Simulation summary

crystal  system  functional  remark  shortest Rh–Se bond length, q = -2 [Å]  off-center distance of the Rh dopant, charge state -2 [Å]
2H-MoSe2  Rh_Mo center  DD-RSH-CAM  this charge state isn't settled  2.39  0.64